First-principles data

Crystal  Symmetry  System  Functional  Result
RuRh2  Amm2, No. 38  -  r2SCAN  bulk modulus 299 GPa
Hf2TlN  P6_3/mmc, No. 194  (0001)-oriented surface  r2SCAN  surface energy 1.57 J/m²